ordered Ba₀.₅Sr₀.₅PbO₂ in Cmmm, No. 65 | mBJ (remark: doubtful) | hole effective mass (harmonic mean over directions): 0.245 mₑ
K₃RbCdAs₂ in R3m, No. 160 | r2SCAN | hole effective mass (harmonic mean over directions): 1.922 mₑ
ordered Zn₀.₂Cd₀.₈S₀.₄Te₀.₆ in R3m, No. 160 | r2SCAN | hole effective mass (harmonic mean over directions): 0.278 mₑ
ordered SnZnSTe₀.₅Se₀.₅ in Pm, No. 6 | r2SCAN+rVV10 | hole effective mass (harmonic mean over directions): 0.261 mₑ
CaZn₄O₅ in I4/mmm, No. 139 | r2SCAN+D3(BJ) | hole effective mass (harmonic mean over directions): 1.056 mₑ
ordered K₀.₅Li₀.₅GaS₂ in I-4, No. 82 | GAM (remark: doubtful) | hole effective mass (harmonic mean over directions): 1.454 mₑ
Rb2InBiI6 in R-3 | r2SCAN | hole effective mass (harmonic mean over directions): 0.167 mₑ
Ag₅InF₈ in C2/m, No. 12 | PBEsol (remark: doubtful: the gap is so narrow that the bands may be inverted) | hole effective mass (harmonic mean over directions): 5.356 mₑ
K₂LaBiTe₄ in P2/m, No. 10 | r2SCAN | hole effective mass (harmonic mean over directions): 0.638 mₑ
Sn₆SiO₈ in F-43m, No. 216 | PBEsol (remark: doubtful) | hole effective mass (harmonic mean over directions): 1.500 mₑ
Ca2Si3GeO10 in P-1 | r2SCAN+rVV10 (remark: doubtful) | hole effective mass (harmonic mean over directions): 2.672 mₑ
Na₂CaPbCl₆ in R3, No. 146 | PBEsol (remark: doubtful) | hole effective mass (harmonic mean over directions): 6.269 mₑ
Lu₂Y₂GaN₅ in R-3m, No. 166 | r2SCAN+D3(BJ) | hole effective mass (harmonic mean over directions): 0.496 mₑ
ordered GeS₀.₅Te₀.₅Se in Cm, No. 8 | HSE06+D3(BJ) (remark: doubtful) | hole effective mass (harmonic mean over directions): 0.528 mₑ
Ca₂Zn₂AsS₂Cl in Imm2, No. 44 | r2SCAN | hole effective mass (harmonic mean over directions): 0.791 mₑ
Li2ZnBr4 in P-42m | PBEsol+U+D3(BJ)-ATM | hole effective mass (harmonic mean over directions): 1.088 mₑ | Hill shear modulus: 6.87 GPa | E_Hill: 18.36 GPa | elastic tensor component C11: 24.12 GPa | elastic tensor component C12: 12.61 GPa